Calculated properties

Calculations on InGa4PAs4 in Cm with PBEsol yield a hole mass (harmonic mean over directions) of 0.068 m_e and a highest zone-centre vibration of the computed cell of 345.7 cm⁻¹.

Calculations on Pb$_{3}$CdSSe$_{3}$ in R3m, rhombohedral with r2SCAN+SOC yield a calculated smallest direct gap of 0.452 eV.

Calculations on BeHg$_{6}$Se$_{5}$Te$_{2}$ in R3m, rhombohedral with PBEsol yield a shear modulus (Hill average) of 15.32 GPa, a Young's modulus (Hill average) of 41.72 GPa, an elastic constant C11 of 72.33 GPa, an elastic constant C12 of 38.12 GPa, an elastic constant C13 of 36.60 GPa and an elastic constant C33 of 88.04 GPa.

Calculations on Ti$_{3}$Zn$_{2}$Ge in P4/mmm, tetragonal with PBEsol+DMFT yield a calculated band gap of 0.00 eV.

Calculations on Zr$_{6}$AuP$_{2}$ in P$\bar{6}$2m, hexagonal with PBEsol yield a formation energy of -0.86 eV/atom.

With PET-MAD-S 1.6 (machine-learned potential), we obtain for La$_{4}$Se$_{3}$O$_{4}$ in Amm2, orthorhombic (under biaxial strain of -1.6% in the (010) plane) an energy relative to the unstrained cell of 4.733 meV/atom and a mean in-plane stress, positive in tension of -2.310 GPa.

With PBEsol, we obtain for YLuRu$_{4}$Ge$_{2}$Si$_{2}$ in Amm2, orthorhombic a formation energy of -0.78 eV/atom.

Calculations on ZrV5W2 in I4/mmm with HSE06 yield a density of states within about 0.2 eV of the Fermi level of 1.214 states/eV per atom.